Computed values

At the PBE level, the (010) surface plane of Si2GeN4 (space group P21/m, monoclinic) (7.5 Å thin film) shows a mean nearest-neighbour distance of 1.723 Å, a geometric slab thickness excluding atomic radii of 6.576 Å and a shortest interatomic distance of 1.620 Å.